Simulation summary

When BP (F-43m) is measured, the formation enthalpy is -29 kcal/mol (cubic, 295 K, from violet phosphorus). zinc blende boron phosphide was studied in r²SCANh, where its E$_{f}$ equals -0.50 eV/atom.
Within r²SCAN, Mo3MnC (P4/nmm, #129) is found to have a maximum local magnetic moment of 2.94 Bohr magnetons, a saturation magnetization of 0.00 T, a spin polarization ratio at the Fermi energy (absolute value) of 0.00 % and an energy of the lowest non-ferromagnetic order relative to the ferromagnetic state of -198 meV per magnetic atom.
Os$_{2}$TaAl (P4/mmm) was studied in r²SCAN, where its calculated density equals 16.51 g/cm3, its E$_{coh}$ equals 7.58 eV/atom and its density of states at the Fermi energy equals 0.011 per eV per atom.
Within r²SCAN, Dy$_{2}$Mn$_{3}$Co$_{7}$ (P$\bar{6}$m2) (remark: 4f moments left out) is found to have a maximum local magnetic moment of 3.31 Bohr magnetons, a saturation magnetization of 1.38 T, a spin polarization ratio at the Fermi energy (absolute value) of 50 % and an energy of the lowest non-ferromagnetic order relative to the ferromagnetic state of 83 meV per magnetic atom.
LaNbSn$_{2}$ (I4$_{1}$/amd) was studied in r²SCAN, where its calculated density equals 7.13 g/cm3, its energy above the lowest-energy combination of other phases equals 68 meV per atom, its E$_{coh}$ equals 4.76 eV/atom and its density of states at the Fermi energy equals 0.67 per eV per atom.
Within r²SCAN, Nb2InSn (Pm) is found to have a magnetic moment of 0.00 μB per atom.
Within r²SCAN, the (011) face of SrLa$_{3}$Mn$_{3}$AlSi$_{4}$B$_{12}$ (P1) is found to have a surface energy σ of 1.34 J m-2.
Within r²SCAN+rVV10, FeScAlCrTe$_{6}$ (Cm) is found to have a maximum local magnetic moment of 3.42 Bohr magnetons and an energy of the lowest non-ferromagnetic order relative to the ferromagnetic state of -140 meV per magnetic atom.
Al$_{2}$MoTe$_{4}$ (R$\bar{3}$) was studied in r²SCAN+rVV10, where its calculated density equals 5.01 g/cm3, its energy above the lowest-energy combination of other phases equals 121 meV per atom and its E$_{coh}$ equals 3.69 eV/atom.
Zr4WMo3B4N4 (Pmm2) was studied in r²SCAN, where its calculated density equals 8.68 g/cm3, its energy above the lowest-energy combination of other phases equals -4 meV per atom, its E$_{coh}$ equals 6.97 eV/atom and its density of states at the Fermi energy equals 0.20 per eV per atom.
Within r²SCAN, Sc5PdH4 (P4/mmm) is found to have a volume of 14.2 Å3/atom.
La2NbAg (P4/nmm) was studied in r²SCAN (remark: the magnetic order is undecided), where its magnetic moment equals 0.15 μB per atom.